Calculated properties

Q: What does LAK on r2SCAN geometries give for a Zn atom (bonded to 4 O; 2.08 Å from the defect) at an O vacancy holding one H (charge +1; as H on metal; the missing O was bonded to 2 In and 1 Zn; nearest metals Zn at 2.1 Å, In at 2.1 Å, In at 2.1 Å, Ga at 3.0 Å and Zn at 3.5 Å) in non-crystalline InGaZnO₄ formed by cooling at 3 kelvin per picosecond (remark: such values missed their lab check; a learned potential made the glass)?
A: The nuclear quadrupole coupling constant C_Q of ⁶⁷Zn is 28.2 MHz.